Simulation summary

Crystal; Symmetry; System; Functional; Volume per atom [Å³ per atom]
TaNiP; Pnma, no. 62; -; DFT-r2SCAN; 12.7
Nb3Te2; I4/mmm; -; vdW-DF3-opt2; 22.3
Cu64N; Fm-3m; no spin; DFT-r2SCAN; 11.4
NaPtCu; Imma; -; DFT-r2SCAN; 16.2